Computed values

unimolecular rate theory on ωB97M-V//PBE0-D3(BJ) run on gaseous CH3C(O)NCH2, 10 Pa in 100 Pa of N2 (remark: this method missed its lab check on main-group rates; faster routes may be missing) finished: upper-limit log10 k_tot (k_tot in s⁻¹), single-step unimolecular dissociation, all channels, 100 °C = -22.7, upper-limit log10 k_tot (k_tot in s⁻¹), single-step unimolecular dissociation, all channels, 200 °C = -13.9, upper-limit log10 k_tot (k_tot in s⁻¹), single-step unimolecular dissociation, all channels, 300 °C = -8.3, upper-limit log10 k_tot (k_tot in s⁻¹), single-step unimolecular dissociation, all channels, 400 °C = -4.5, temperature at which the maximum estimate of the total one-step unimolecular dissociation rate reaches 0.01 s⁻¹ = 495 °C
PBEsol + harmonic transition-state theory on rescaled r2SCAN geometries and vibrations run on trigonal Ni2Al3 (space group P-3m1), interstitial H (H_i) diffusion, no tunneling, in the fastest direction, nearly isotropic (remark: not checked against measurements) finished: log₁₀[D(100 °C)/(m² s⁻¹)] = -14.4, log₁₀[D(400 °C)/(m² s⁻¹)] = -10.6, log₁₀[D(800 °C)/(m² s⁻¹)] = -8.9, activation energy for diffusion from the Arrhenius slope at 400 °C = 0.64 eV, common logarithm of the diffusion frequency factor D₀ in m²/s at 400 °C = -5.9
r2SCAN+rVV10 run on H adsorbed on clean Cu(110), coverage 8.4 nm⁻², 0.72 nm² cell (remark: this method missed its lab check on level shifts) finished: work function Φ = 5.05 eV, work function change upon surface modification = 0.51 eV
r2SCAN+rVV10 run on hydroxylated α-Al2O3(0001) slab bearing 15.3 bridging OH per square nanometer of surface, band of the O-H stretch of weakly hydrogen-bonded OH bonded to two Al (3 modes per cell) at the reacting site before the step O-H* + O-HfCl3* → (O)2HfCl2* + HCl (earlier: HfCl4 binds at O-H and loses Cl as HCl), 1.4 nm² cell (remark: such values missed their lab check in r2SCAN+rVV10; rough for a hydrogen-bonded group) finished: anharmonic wavenumber estimated from a Morse potential = 3517 1/cm
optB88-vdW on rev-vdW-DF2 geometries run on clean Co(0001), ordered monolayer of the sulfonic acid C8H18O3S (R-SO3H → RSO3* + ½ H2, R = octyl), 4.76 molecules per nm², 1 per cell (remark: not checked against measurements; uncertain by about 0.2 μB) finished: change in the ferromagnetic slab's spin magnetic moment on monolayer formation = 0.1 μB per molecule
HSE06-D3(BJ)//r2SCAN+rVV10 run on amorphous SiO2 with 4.1 OH per nm², reaction O-H* + SiH2(NEt2)2 → O-SiH(NEt2)2* + H2 (first ligand exchange), 1.45 nm² cell (remark: one patch of a glass that a learned potential made) finished: E_LUMO − E_vac of the slab after reaction, with any gaseous byproduct removed = -1.28 eV
RPBE on rescaled r2SCAN geometries run on tetragonal Mo2N (space group I4_1/amd), freestanding 0.75-nm-thick (101)-oriented thin film, 12 atomic layers, both faces Mo-terminated and cut 0.94 Å above the next Mo/N layer (remark: not checked against measurements) finished: formation energy per atom relative to the parent bulk crystal at 0 K = 0.501 eV per atom, excess energy normalized by the nominal surface area at 0 K = 2.48 J/m²
a collision-limit estimate on ωB97M-V//PBE0-D3(BJ) run on gas-phase reaction GeH3(OEt) → GeH3 + OEt (remark: not checked against measurements) finished: log10 of the upper-bound first-order rate constant (s⁻¹) in the high-pressure limit at 200 °C = -20.1, log10 of the upper-bound first-order rate constant (s⁻¹) in the high-pressure limit at 300 °C = -13.3, log10 of the upper-bound first-order rate constant (s⁻¹) in the high-pressure limit at 400 °C = -8.5
harmonic transition-state theory on RPBE//rev-vdW-DF2 run on elementary step BHF* + * → BH* + F* on Ir(111) (remark: only an estimate, as no saddle converged) finished: log10 of the rate constant of the forward reaction in s⁻¹ at 200 °C = 1.5, log10 of the rate constant of the forward reaction in s⁻¹ at 300 °C = 3.3, log10 of the rate constant of the forward reaction in s⁻¹ at 400 °C = 4.6, log10 of the reverse rate constant in s⁻¹ at 300 °C, per site at unit coverages = 8.7
r2SCAN-D4//ωB97X-D3(BJ) run on gas-phase dissociative electron attachment e⁻ + BCl(NMe2)2 → B(NMe2)2⁻ + Cl (remark: not checked against measurements) finished: 0 K thermochemical limit for the reaction = 5.30 eV
r2SCAN on r2SCAN+rVV10 geometries run on free-standing (001) slab of polar orthorhombic (Pca21) ZrO2 with 2 cation layers, polar axis c, bare, faces named by its polarization as cut (remark: not checked against measurements) finished: bulk energy of the parent phase with respect to monoclinic P21/c bulk = 50.0 meV per cation
HISS run on N vacancy with added 2 H near the interface of Si3N4 on Si(001), 0.1 Å into the Si from interface 1 (remark: one site in one model; not checked against measurements) finished: binding energy of 2 H relative to free atoms (positive = bound), in charge state +1 before and after = 6.51 eV, binding energy of 2 H relative to free atoms (positive = bound), in charge state 0 before and after = 6.39 eV, binding energy of 2 H relative to free atoms (positive = bound), in charge state -1 before and after = 6.00 eV, binding energy (positive if bound) relative to 2 free H atoms (Fermi level at the VBM of Si) = 6.51 eV, binding energy (positive if bound) relative to 2 free H atoms (Fermi level at mid-gap of Si) = 6.39 eV, binding energy (positive if bound) relative to 2 free H atoms (Fermi level at the CBM of Si) = 6.16 eV
transition-state theory on ωB97M-V//PBE0-D3(BJ) run on the gas-phase reaction SiI4 + H2O → SiI3(OH) + HI (remark: not checked against measurements; the barrier from the reactants' complex may be much higher) finished: log10 of the pseudo-first-order rate coefficient (s⁻¹) at 200 °C under 100 Pa of the co-reactant = -5.4, log10 of the pseudo-first-order rate coefficient (s⁻¹) at 300 °C under 100 Pa of the co-reactant = -3.9, log10 of the pseudo-first-order rate coefficient (s⁻¹) at 400 °C under 100 Pa of the co-reactant = -2.8
r²SCAN run on wurtzite ZnO with 4.17% Sr on the cation sublattice, stress-free, one quasi-random Zn46Sr2O48 cell (remark: the same calculation in HSE06 missed its lab check) finished: calculated electronic band gap (counting any defect levels) = 1.35 eV
r²SCAN run on InGaZnO4 (amorphous, quench rate = 270 K/ps), O atom (bonded to 2 In, 1 Ga and 1 Zn; to 1 In, 1 Ga and 2 Zn without the defect; 2.00 Å from the defect) at an O vacancy holding one H (charge +1; as H on metal; the missing O was bonded to 1 In and 2 Zn; nearest metals Zn at 1.8 Å, In at 2.2 Å, Zn at 2.3 Å, In at 2.8 Å and Ga at 3.1 Å) (remark: not checked against measurements; a learned potential made the glass; includes a lasting rearrangement of the glass; without the cell's charged background, about 0.2 eV higher per unit of positive charge; with the core hole its sign may differ) finished: initial-state O 1s core-level binding energy shift relative to the O average in the defect-free film = 0.54 eV, initial-state ΔBE(O 1s) vs. the same atom without the defect = -0.03 eV
HSE06-D3(BJ)//r2SCAN+rVV10 with a ωB97M-V cluster correction run on otherwise H-covered Si(001)-2×1, reaction GeCl4(g) → GeCl3* + Cl* (dissociative adsorption) at the two atoms of one dimer (bare Ge and bare Ge), 2.36 nm² cell (remark: r2SCAN+rVV10 missed its lab check on barriers) finished: surface reaction barrier from the adsorbed reactant, E_act = 0.29 eV, apparent barrier referenced to separated reactants = -0.28 eV, Ea,rev = 2.46 eV, overall energy barrier (largest rise from any state to a later one) = 0.29 eV